CdMg2Se4Zn (Cm) ((010) in-plane biaxial strain of +2%) was studied in SOGGA, where its calculated bandgap energy equals 1.3 eV.
Within LDA, GeO4Ti (P2_1/c) is found to have a calculated bandgap energy of 1.4 eV.
Within r2SCAN, Co3Ni2 (R-3m) is found to have a calculated bandgap energy of 0.0 eV.
Within HSE06, AuGa2La3 (P4/mmm) is found to have a calculated bandgap energy of 0.0 eV.